* Rh3TeBr7 in P3m1: r2SCAN+rVV10 mean atoms-in-molecules (AIM) charge on Rh 0.51 e, mean atoms-in-molecules (AIM) charge on Te 0.46 e, mean atoms-in-molecules (AIM) charge on Br -0.28 e
* monoclinic Ba₈BiP₄ in C2/m, no. 12: r2SCAN+rVV10 mean atoms-in-molecules (AIM) charge on Ba 1.21 e, mean atoms-in-molecules (AIM) charge on Bi -2.04 e, mean atoms-in-molecules (AIM) charge on P -1.92 e
* hexagonal Hf₃Pd₂PtGa₃ in P-6, no. 174: r2SCAN mean atoms-in-molecules (AIM) charge on Hf 1.74 e, mean atoms-in-molecules (AIM) charge on Pd -1.43 e, mean atoms-in-molecules (AIM) charge on Pt -2.05 e, mean atoms-in-molecules (AIM) charge on Ga -0.11 e
* orthorhombic Y₂ScSi₂ in Immm, no. 71: r2SCAN mean atoms-in-molecules (AIM) charge on Y 1.46 e, mean atoms-in-molecules (AIM) charge on Sc 1.04 e, mean atoms-in-molecules (AIM) charge on Si -1.98 e
* tetragonal CaCu₄Al₂ in I4/mmm, no. 139: r2SCAN mean atoms-in-molecules (AIM) charge on Ca 1.34 e, mean atoms-in-molecules (AIM) charge on Cu -0.82 e, mean atoms-in-molecules (AIM) charge on Al 0.97 e
* tetragonal CaFe₂Al₂B in P4/mmm, no. 123: r2SCAN mean atoms-in-molecules (AIM) charge on Ca 1.34 e, mean atoms-in-molecules (AIM) charge on Fe -0.96 e, mean atoms-in-molecules (AIM) charge on Al 0.68 e, mean atoms-in-molecules (AIM) charge on B -0.77 e
* tetragonal ScGa in P4/mmm, no. 123: r2SCAN mean atoms-in-molecules (AIM) charge on Sc 1.34 e, mean atoms-in-molecules (AIM) charge on Ga -1.34 e
* monoclinic PdIrSe₄ in P2/m, no. 10: r2SCAN+rVV10 mean atoms-in-molecules (AIM) charge on Pd 0.26 e, mean atoms-in-molecules (AIM) charge on Ir 0.25 e, mean atoms-in-molecules (AIM) charge on Se -0.13 e
* C18H16CoN14O2 in P-1: r2SCAN+rVV10 mean atoms-in-molecules (AIM) charge on Co 1.45 e, mean atoms-in-molecules (AIM) charge on C 0.78 e, mean atoms-in-molecules (AIM) charge on O -1.24 e, mean atoms-in-molecules (AIM) charge on N -1.22 e, mean atoms-in-molecules (AIM) charge on H 0.26 e
* GaVO3 in Cmcm: r2SCAN+U mean atoms-in-molecules (AIM) charge on Ga 1.90 e, mean atoms-in-molecules (AIM) charge on V 1.97 e, mean atoms-in-molecules (AIM) charge on O -1.29 e
* rhombohedral Na₂PbGeCl₆ in R3, no. 146: r2SCAN+rVV10 mean atoms-in-molecules (AIM) charge on Na 0.88 e, mean atoms-in-molecules (AIM) charge on Pb 1.32 e, mean atoms-in-molecules (AIM) charge on Ge 1.20 e, mean atoms-in-molecules (AIM) charge on Cl -0.71 e
* triclinic C₁₁H₁₁IN₄O in P-1, no. 2: r2SCAN+rVV10 mean atoms-in-molecules (AIM) charge on C 0.40 e, mean atoms-in-molecules (AIM) charge on H 0.17 e, mean atoms-in-molecules (AIM) charge on O -1.22 e, mean atoms-in-molecules (AIM) charge on N -1.06 e, mean atoms-in-molecules (AIM) charge on I -0.73 e